Computed values

a-InGaZnO (In:Ga:Zn = 1:2:1), O atom (bonded to 2 In and 2 Zn; 2.87 Å from the defect) at an O vacancy holding two H (charge 0; as two H on metals; the missing O was bonded to 2 Ga and 1 Zn; nearest metals Zn at 1.7 Å, Ga at 1.9 Å, Ga at 2.1 Å, Ga at 3.1 Å and Zn at 3.3 Å); r2SCAN meta-GGA (remark: such values missed their lab check; a learned potential made the glass); quadrupole coupling C_Q of ¹⁷O: 4.11 MHz; field-gradient asymmetry η: 0.43